Within r2SCAN+rVV10, Nb3SI3Br3Cl (No. 156) is found to have an electrons per atom (filled shells, Br 4p) of 5.2, a band centre from the valence band top (filled shells, Br 4p) of -3.91 eV, an electrons per atom (filled shells, Cl 3p) of 5.5 and a band centre from the valence band top (filled shells, Cl 3p) of -3.75 eV. Within DFT-r2SCAN, Y2IrO6 (No. 14) is found to have an electrons per atom (filled shells, Y 4d) of 1.1, a band centre from the valence band top (filled shells, Y 4d) of -3.39 eV, an electrons per atom (filled shells, Ir 5d) of 6.0, a band centre from the valence band top (filled shells, Ir 5d) of -5.19 eV, an electrons per atom (filled shells, O 2p) of 4.8 and a band centre from the valence band top (filled shells, O 2p) of -2.82 eV.